PBE0-D3(BJ)//ωB97X-D3(BJ) predicts that gaseous Mo(CH3O)2Cl2 (remark: the singlet is spin-contaminated, so the true gap may be twice this) has a singlet–triplet gap (E_S − E_T) of 35.1 kJ/mol.
PBE0-D3(BJ)//ωB97X-D3(BJ) gives gaseous RhO(hfac)(CO)2 (hfac: hexafluoroacetylacetonate) (remark: a species has a lower, rearranged form) a singlet–triplet gap (E_S − E_T) of 17.0 kJ/mol.
PW6B95-D3(BJ)//ωB97X-D3(BJ) gives gaseous Ni((CH3)3CNH)Cl (remark: the singlet is spin-contaminated, so the true gap may be twice this) a singlet–triplet gap (E_S − E_T) of 37.6 kJ/mol.
PBE0-D3(BJ)//ωB97X-D3(BJ) gives gaseous Mo(N(CH3)2)I3 (remark: the singlet is spin-contaminated, so the true gap may be twice this) a singlet–triplet gap (E_S − E_T) of 30.0 kJ/mol.
PBE0-D3(BJ)//ωB97X-D3(BJ) gives gaseous CuOI (remark: the singlet is spin-contaminated, so the true gap may be twice this) a singlet–triplet gap (E_S − E_T) of 33.2 kJ/mol.
r2SCAN-D4//ωB97X-D3(BJ) predicts that gaseous Ru(CH3C(O)CHC(CH2)O)(acac)2 (acac: acetylacetonate) (remark: the singlet is spin-contaminated, so the true gap may be twice this) has a singlet–triplet gap (E_S − E_T) of 8.4 kJ/mol.